Computed values

Cr2Ba3S6 (R-3c), (01-12) slab by DFT (r2SCAN) (remark: may be polar) => surface energy γ 0.65 J/m2
Ta3GaO9 (Pmc21), (210) slab by DFT (r2SCAN) (remark: perhaps lowered by a distortion) => surface energy γ 0.75 J/m2